Simulation summary

GGA-PBEsol gives a 2D form of Bi₃SbTe₆ a formation energy per atom of -0.16 eV/atom.
SevenNet-0 (machine-learned potential) gives full-Heusler VMn₂Al a formation energy per atom of -0.32 eV/atom.
r²SCAN gives a 2D form of CrBr₂Cl (remark: doubtful: it includes the strain energy of another functional's geometry) a formation energy per atom of -1.31 eV/atom.
PBE+D3(BJ) gives SiSeS (Ima2) a formation energy per atom of -0.56 eV/atom.
GGA-PBE gives ordered Sn₀.₂₅Ge₀.₇₅ (I-42d, no. 122) a formation energy per atom of 0.19 eV/atom.
revPBE gives NaNbO₂ (P6₃/mmc, no. 194) (remark: doubtful: it includes the strain energy of another functional's geometry) a formation energy per atom of -2.15 eV/atom.
Measurements on Ga2O3 (C2/m) find a formation enthalpy of -1080 kJ/mol (298 K). SevenNet-0+D3(BJ) (machine-learned potential) predicts that corundum-type gallia has a formation energy per atom of -1.94 eV/atom.
DFT-LDA predicts that Fe₆CoNiB₈ (C2, no. 5) (remark: doubtful: it includes the strain energy of another functional's geometry) has a formation energy per atom of -0.42 eV/atom.
PBE+D3(BJ) gives W₂MoS₆ (Cm, no. 8) a formation energy per atom of -0.97 eV/atom.
DFT-LDA predicts that InGa3Te2SeS (Cm) (remark: doubtful: it includes the strain energy of another functional's geometry) has a formation energy per atom of -0.38 eV/atom.
GGA-PBEsol gives Eu₄Cl₅F₃ (P-43m, no. 215) a formation energy per atom of -2.79 eV/atom.
GGA-PBE predicts that Hf3SnO8 (I-42m) has a formation energy per atom of -2.93 eV/atom.